{"formula": "Ba4RhP (barium rhodium phosphide)", "sg": "P-1", "xc": "LDA", "density of states within about 0.4 eV of the Fermi level [states/eV per atom]": 0.593}
{"formula": "Ba-Ca-Pd compound BaCa3Pd", "sg": "I4mm", "case": "nickel incorporated on the palladium sublattice, 1 in 5", "xc": "r2SCAN", "substitution energy [eV]": 1.5}
{"formula": "Zr-Al compound Zr2Al3", "sg": "Fdd2", "xc": "WC", "density of states within about 0.2 eV of the Fermi level [states/eV per atom]": 0.587}
{"formula": "TiMo3", "sg": "Immm", "case": "(010) surface, 4.4 Å film", "xc": "PBEsol", "surface energy [J/m2]": 2.9}
{"formula": "CoCdOS", "sg": "P4/nmm", "case": "(100) surface, 11.2 Å film", "xc": "PBEsol+DMFT", "largest lasting moment of a d shell in the paramagnet [μB]": 2.628, "largest instantaneous moment of a d shell [μB]": 2.696}
{"formula": "TlMgF3 fluoroperovskite", "case": "lead incorporated on the thallium sublattice, 1 in 8", "xc": "PBEsol+D3", "theoretical widest gap near the Fermi level [eV]": 3.721, "theoretical gap between filled and empty levels [eV]": 0.000}
{"formula": "Y2ScN3 (yttrium scandium nitride)", "sg": "Immm", "xc": "HSE06", "theoretical smallest direct gap [eV]": 1.530}
{"formula": "Nb-Pd compound Nb3Pd", "sg": "Cmmm", "case": "(010) surface, 4.4 Å film", "xc": "r2SCAN", "mean distance to the nearest neighbour [Å]": 2.692, "distance between the film's outermost nuclei [Å]": 2.301, "shortest distance between two atoms [Å]": 2.651}
{"formula": "Ti-Mo-Ga compound Ti3MoGa2", "sg": "P4/mmm", "case": "(110) surface, 11.3 Å film", "xc": "WC", "remark": "doubtful: it includes the strain energy of another functional's geometry", "surface energy [J/m2]": 2.0}
{"formula": "Ca-In compound Ca5In", "sg": "P4/mmm", "case": "neutral calcium vacancy (site 3 of 3), 24-atom cell", "xc": "HSE06", "density of states within about 0.4 eV of the Fermi level [states/eV per atom]": 0.753}
{"formula": "Pb2SnS3 (lead tin sulfide)", "sg": "Imm2", "xc": "HSE06", "volume [Å³/atom]": 26}
{"formula": "In4Ga3AlSe8 (indium gallium aluminum selenide)", "sg": "P-42m", "case": "neutral selenium vacancy (next to 1 Al and 1 Ga), 32-atom cell", "xc": "r2SCAN", "mean outward shift of the defect site's first shell of neighbours [Å]": -0.234, "largest shift of a host atom [Å]": 0.447}
{"formula": "Cr3Si-type PtV3", "case": "palladium incorporated on the vanadium sublattice, 1 in 24", "xc": "HSE06", "density of states within about 0.4 eV of the Fermi level [states/eV per atom]": 0.721}
{"formula": "SrLa4Te5 (strontium lanthanum telluride)", "sg": "I4/mmm", "case": "(100) surface, 9.1 Å film", "xc": "HSE06", "work function [eV]": 2.7}
{"formula": "Ru-Co-Ni compound Ru2Co3Ni2", "sg": "R3m", "xc": "PET-OMat-S (machine-learned potential)", "elastic constant C44 [GPa]": 97.76, "Poisson's ratio (Hill average)": 0.265, "longitudinal speed of sound in a polycrystal [km/s]": 5.882, "transverse speed of sound in a polycrystal [km/s]": 3.326, "elastic Debye temperature [K]": 482.4}
{"formula": "Y2Au2Sn", "sg": "P42/mnm", "xc": "r2SCAN", "energy of formation [eV/atom]": -0.9}
{"formula": "ZrNiSi2 (zirconium nickel silicide)", "sg": "Cmcm", "case": "(001) surface, 7.6 Å film", "xc": "r2SCAN", "surface energy [J/m2]": 1.6}
{"formula": "YGaAl6N8", "sg": "P-42m", "xc": "GW (G0W0@r2SCAN)", "theoretical widest gap near the Fermi level [eV]": 3.846, "theoretical gap between filled and empty levels [eV]": 3.846}
{"formula": "LiBa5Nb4O15", "sg": "R-3m", "case": "W substituting for Nb (3-fold site), 1 in 4", "xc": "PBEsol", "density of states within about 0.4 eV of the Fermi level [states/eV per atom]": 0.160}
{"formula": "Pd3NiSn6", "sg": "P21/c", "case": "neutral Sn vacancy (next to 1 Ni, 4 Pd and 4 Sn), 40-atom cell", "xc": "optPBE-vdW", "density of states within about 0.4 eV of the Fermi level [states/eV per atom]": 0.454}
{"formula": "CuAg2O", "sg": "C2/m", "xc": "PBEsol", "bulk modulus [GPa]": 127}
{"formula": "trirutile Ta2NiO6", "case": "(001) surface, 18.0 Å film", "xc": "HSE06", "remark": "doubtful", "theoretical band gap [eV]": 3.9}
{"formula": "Li4Ag3", "sg": "I4/mmm", "xc": "revTPSS", "theoretical band gap [eV]": 0.0}
{"formula": "CuCoSnS4 (copper cobalt tin sulfide)", "sg": "Imma", "xc": "DD-r2SCANH", "theoretical widest gap near the Fermi level [eV]": 1.118, "theoretical gap between filled and empty levels [eV]": 1.118}